According to r2SCAN molecular dynamics, the recoil ejection of F from the surface of initially adsorbate-free W(110) slab with F added at an areal density of 28.3 nm⁻² (0.85 nm² slab at 0 K, outermost F with 1 bond to substrate W, launched at 6.796 eV along the outward normal, single run) has a height gained by the fluorine atom after 6.84 fs of 0.53 Å, a height gained by the fluorine atom after 15.42 fs of 1.06 Å, a height gained by the fluorine atom after 26.8 fs of 1.59 Å, a height gained by the fluorine atom after 38.49 fs of 2.03 Å and a height gained by the fluorine atom after 54.56 fs of 2.56 Å.
At the r2SCAN molecular dynamics level, the recoil ejection of F from the surface of initially bare cubic TaN(100), then modified (added F: 10.4 per nm²) (0.77 nm² slab at 0 K, outermost F with 1 bond to substrate Ta, launched at 6.123 eV along the outward normal, single run) shows a height gained by the fluorine atom after 7.21 fs of 0.53 Å, a height gained by the fluorine atom after 16.39 fs of 1.06 Å, a height gained by the fluorine atom after 28.96 fs of 1.58 Å, a height gained by the fluorine atom after 42.3 fs of 2.02 Å and a height gained by the fluorine atom after 59.14 fs of 2.50 Å.